DFT results

## reactant-side complex (gas-phase protolysis, BBr₂NH₂ + NH₃ → BBr(NH₂)₂ + HBr), singlet spin state
r²SCAN-D4//ωB97X-D3(BJ) results
remark: not checked against measurements
enthalpy change from the free reactants at 298 K: -42.8 kJ mol⁻¹

## reactant complex (RC) of the gas-phase abstraction reaction Hf(N(CH₃)₂)4 + OH → Hf(CH₃NCH₂)(N(CH₃)₂)3 + H₂O, total electron spin 1/2
ωB97M-V//ωB97X-D3(BJ) results
remark: not checked against measurements
enthalpy change from the free reactants at 298 K: -240.4 kJ mol⁻¹

## intermediate of the gas-phase reaction HfCl4 + Si(OH)3(Si(OH)3) → Hf(Si(OH)3)Cl3 + SiCl(OH)3, singlet, whose only reacting bonds are the old Si-Si and the new Si-Cl, off the path; second reactant: a molecular model of an oxygen vacancy, which is an Si-Si bond; surface modeled: silica
PW6B95-D3(BJ)//ωB97X-D3(BJ) results
remark: not checked against measurements
enthalpy change from the free reactants at 298 K: -104.3 kJ mol⁻¹

## the reactant complex of the gas-phase abstraction TaI5 + GeH3 → TaI4 + GeH3I, doublet
r²SCAN-D4//ωB97X-D3(BJ) results
remark: not checked against measurements; strong spin-orbit coupling is left out
enthalpy change from the free reactants at 298 K: -20.1 kJ mol⁻¹

## the reactant complex of the gas-phase reaction Hf(N(CH3)2)3Cp + cyclo[NHSiH2NHSiH2] → Hf(NHSiH2NHSiH2(cyclo[CHCHCHCHCH]))(N(CH3)2)3, singlet; second reactant: a molecular model of a silazane ring of two Si; surface modeled: silicon nitride
r²SCAN-D4//ωB97X-D3(BJ) results
remark: not checked against measurements; a structure keeps a stray imaginary mode
enthalpy change from the free reactants at 298 K: -39.4 kJ mol⁻¹

## reactant-side complex (gas-phase protolysis, RuF₅ + CH₃CH₂OH → Ru(CH₃CH₂O)F₄ + HF), quartet electronic state
PW6B95-D3(BJ)//ωB97X-D3(BJ) results
remark: not checked against measurements
enthalpy change from the free reactants at 298 K: -162.2 kJ mol⁻¹

## intermediate in the gas-phase ligand-exchange reaction HfF₄ + In(CH₃)₃ → Hf(CH₃)F₃ + In(CH₃)₂F, total spin 0, having both the existing and the new bonds
PBE0-D3(BJ)//ωB97X-D3(BJ) results
remark: not checked against measurements
enthalpy change from the free reactants at 298 K: -40.4 kJ mol⁻¹

## reactant complex of the gas-phase reaction MoH2Cp2 + SiF(OSiH3)3 → MoH2CpF + Si(OSiH3)3(cyclo[CHCHCHCHCH]), singlet; second reactant: a molecular model of a fluoride; surface modeled: silica
ωB97M-V//ωB97X-D3(BJ) results
remark: not checked against measurements
enthalpy change from the free reactants at 298 K: -36.5 kJ mol⁻¹

## reactant-side complex (gas-phase protolysis, Al(CH₃)₂Cl + PH₃ → Al(CH₃)(PH₂)Cl + CH₄), singlet spin state
PW6B95-D3(BJ)//ωB97X-D3(BJ) results
remark: not checked against measurements
enthalpy change from the free reactants at 298 K: -49.7 kJ mol⁻¹

## product complex formed when WCl₆ is protonolyzed by (CH₃)₃CNH₂ in the gas phase to W((CH₃)₃CNH)Cl₅ and HCl, singlet spin state
r²SCAN-D4//ωB97X-D3(BJ) results
remark: not checked against measurements
enthalpy change from the free reactants at 298 K: 20.1 kJ mol⁻¹

## reactant complex (RC) for the insertion reaction MoI₄ + SiCl₂ → Mo(SiCl₂I)I₃ in the gas phase, S = 1
PW6B95-D3(BJ)//ωB97X-D3(BJ) results
remark: not checked against measurements
enthalpy change from the free reactants at 298 K: -41.8 kJ mol⁻¹

## encounter complex of the gas-phase protolysis NiCl₂ + CH₃CH(CH₃)OH → Ni(CH₃CH(CH₃)O)Cl + HCl, S = 1
ωB97M-V//ωB97X-D3(BJ) results
remark: not checked against measurements
enthalpy change from the free reactants at 298 K: -103.6 kJ mol⁻¹

## reactant complex of the gas-phase oxidative addition Ru(CH3)Cp(CO) + CH3CH2I → Ru(C2H5)(CH3)CpI(CO), singlet spin state
PBE0-D3(BJ)//ωB97X-D3(BJ) results
remark: not checked against measurements
enthalpy change from the free reactants at 298 K: -96.7 kJ mol⁻¹

## the reactant complex of the gas-phase protolysis MoO(NH2)Cl3 + NH3 → MoO(NH2)2Cl2 + HCl, singlet
PW6B95-D3(BJ)//ωB97X-D3(BJ) results
remark: not checked against measurements
enthalpy change from the free reactants at 298 K: -83.6 kJ mol⁻¹

## reactant-side complex (gas-phase oxidative addition, PtCl₂(CO) + H₂S → PtH(SH)Cl₂(CO)), singlet spin state
PW6B95-D3(BJ)//ωB97X-D3(BJ) results
remark: not checked against measurements
enthalpy change from the free reactants at 298 K: -138.5 kJ mol⁻¹

## reactant complex of the gas-phase abstraction Sc(Me-amd)Cp2 + H → Sc(CH3NC(CH2)NCH3)Cp2 + H2, doublet; Me-amd: N,N'-dimethylacetamidinate
PW6B95-D3(BJ)//ωB97X-D3(BJ) results
remark: not checked against measurements
enthalpy change from the free reactants at 298 K: 0.1 kJ mol⁻¹